Ga1 Si1 Ti2 Zn2 Zr2 (No. 21) by PET-MAD-S 1.6 (machine-learned potential) => enthalpy of mixing ΔH<sub>mix</sub> from the I-4m2 end members ZrTiZnGa and ZrTiZnSi -1.451 meV/atom